First-principles data

Zn<sub>2</sub>MgTe<sub>3</sub> (space group No. 9); DD-RSH-CAM with spin-orbit coupling; theoretical minimum direct energy gap less the fundamental gap with the dielectric-dependent range-separated hybrid DD-RSH-CAM: 0.00 eV
Mg2PN3 (space group Cmc21); DD-RSH-CAM; theoretical minimum direct energy gap less the fundamental gap with the dielectric-dependent range-separated hybrid DD-RSH-CAM: 0.85 eV
Sc<sub>2</sub>MgO<sub>4</sub> (space group No. 227); DD-RSH-CAM; theoretical minimum direct energy gap less the fundamental gap with the dielectric-dependent range-separated hybrid DD-RSH-CAM: 0.00 eV
palmierite-type Nb<sub>2</sub>Ba<sub>3</sub>O<sub>8</sub>; DD-RSH-CAM with spin-orbit coupling; theoretical minimum direct energy gap less the fundamental gap with the dielectric-dependent range-separated hybrid DD-RSH-CAM: 0.06 eV
ZnCd<sub>3</sub>S<sub>4</sub> (space group No. 121); DD-RSH-CAM with spin-orbit coupling; theoretical minimum direct energy gap less the fundamental gap with the dielectric-dependent range-separated hybrid DD-RSH-CAM: 0.00 eV
VLi<sub>3</sub>S<sub>4</sub> (space group No. 215); DD-RSH-CAM; theoretical minimum direct energy gap less the fundamental gap with the dielectric-dependent range-separated hybrid DD-RSH-CAM: 0.29 eV
Na<sub>2</sub>C<sub>2</sub>O<sub>4</sub> (sodium ethanedioate) (space group No. 14); DD-RSH-CAM; theoretical minimum direct energy gap less the fundamental gap with the dielectric-dependent range-separated hybrid DD-RSH-CAM: 0.03 eV
AgMgGaTe3 (space group C2221); DD-RSH-CAM with spin-orbit coupling; theoretical minimum direct energy gap less the fundamental gap with the dielectric-dependent range-separated hybrid DD-RSH-CAM: 0.00 eV
CuBC4N4 (space group P-43m); DD-RSH-CAM with spin-orbit coupling; theoretical minimum direct energy gap less the fundamental gap with the dielectric-dependent range-separated hybrid DD-RSH-CAM: 0.13 eV
AlHg<sub>2</sub>CuS<sub>4</sub> (space group No. 121); DD-RSH-CAM with spin-orbit coupling; theoretical minimum direct energy gap less the fundamental gap with the dielectric-dependent range-separated hybrid DD-RSH-CAM: 0.00 eV
Sn<sub>2</sub>Li<sub>2</sub>Se<sub>3</sub> (space group No. 15); DD-RSH-CAM with spin-orbit coupling; theoretical minimum direct energy gap less the fundamental gap with the dielectric-dependent range-separated hybrid DD-RSH-CAM: 0.62 eV
Y<sub>2</sub>Ti<sub>2</sub>O<sub>5</sub>S<sub>2</sub> (yttrium titanium oxysulfide) (space group No. 139); DD-RSH-CAM with spin-orbit coupling; theoretical minimum direct energy gap less the fundamental gap with the dielectric-dependent range-separated hybrid DD-RSH-CAM: 0.00 eV
Mg2SnSiP4 (space group I-4); DD-RSH-CAM with spin-orbit coupling; theoretical minimum direct energy gap less the fundamental gap with the dielectric-dependent range-separated hybrid DD-RSH-CAM: 0.00 eV
ScAuS<sub>2</sub> (space group No. 166); DD-RSH-CAM with spin-orbit coupling; theoretical minimum direct energy gap less the fundamental gap with the dielectric-dependent range-separated hybrid DD-RSH-CAM: 0.98 eV
CdCN2 (space group R-3m); DD-RSH-CAM with spin-orbit coupling; theoretical minimum direct energy gap less the fundamental gap with the dielectric-dependent range-separated hybrid DD-RSH-CAM: 0.02 eV
C<sub>5</sub>N<sub>6</sub> (space group No. 154); DD-RSH-CAM; theoretical minimum direct energy gap less the fundamental gap with the dielectric-dependent range-separated hybrid DD-RSH-CAM: 0.02 eV
YSbSe3 (space group Pnma); DD-RSH-CAM with spin-orbit coupling; theoretical minimum direct energy gap less the fundamental gap with the dielectric-dependent range-separated hybrid DD-RSH-CAM: 0.00 eV
SrC<sub>4</sub>O<sub>4</sub> (strontium squarate) (space group No. 140); DD-RSH-CAM with spin-orbit coupling; theoretical minimum direct energy gap less the fundamental gap with the dielectric-dependent range-separated hybrid DD-RSH-CAM: 0.36 eV
ZnCd<sub>4</sub>Te<sub>5</sub> (space group No. 82); DD-RSH-CAM with spin-orbit coupling; theoretical minimum direct energy gap less the fundamental gap with the dielectric-dependent range-separated hybrid DD-RSH-CAM: 0.00 eV
HgBaO<sub>2</sub> (space group No. 166); DD-RSH-CAM with spin-orbit coupling; theoretical minimum direct energy gap less the fundamental gap with the dielectric-dependent range-separated hybrid DD-RSH-CAM: 0.00 eV
CdAg<sub>2</sub>SiS<sub>4</sub> (space group No. 121); DD-RSH-CAM with spin-orbit coupling; theoretical minimum direct energy gap less the fundamental gap with the dielectric-dependent range-separated hybrid DD-RSH-CAM: 0.18 eV
CuBSeS (space group No. 9); DD-RSH-CAM with spin-orbit coupling; theoretical minimum direct energy gap less the fundamental gap with the dielectric-dependent range-separated hybrid DD-RSH-CAM: 0.00 eV
GaSrGeH (space group No. 156); DD-RSH-CAM with spin-orbit coupling; theoretical minimum direct energy gap less the fundamental gap with the dielectric-dependent range-separated hybrid DD-RSH-CAM: 0.47 eV
Sn<sub>2</sub>ZrO<sub>6</sub> (space group No. 162); DD-RSH-CAM with spin-orbit coupling; theoretical minimum direct energy gap less the fundamental gap with the dielectric-dependent range-separated hybrid DD-RSH-CAM: 0.00 eV